Computed values

When S substituting for O (6-fold site) in Mg6SnO8 (space group Fm-3m) (6.25% S) is calculated with DFT-HSE06, the theoretical maximum bandgap in the neighbourhood of the Fermi energy is 4.932 eV and the theoretical energy gap between occupied and unoccupied states is 4.932 eV.
When the (11-20) surface of CuSe2 (copper diselenide) (space group P63/mmc) (9.5-Å-thick slab) is calculated with DFT-PBEsol, the density of states within about 0.2 eV of the Fermi energy is 0.578 states/eV per atom.
We ran DFT-PBEsol on Ag1 W7 (space group Cmmm) and found that its density of states within about 0.2 eV of the Fermi energy is 0.488 states/eV per atom.
When beta-Sr2GeN2(110) (7.3-Å-thick slab) is calculated with DFT-r2SCAN, the surface energy is 0.8 J/m^2.